| formula | symmetry | theory | remark | result |
|---|---|---|---|---|
| SrW2Si2C | P4/mmm | MACE-MPA-0 (machine-learned potential) | - | atomic volume 16.8 Å3/atom |
| WTeCl4 | P-1 | rev-vdW-DF2 | doubtful | electron effective mass m* 2.23 m₀ |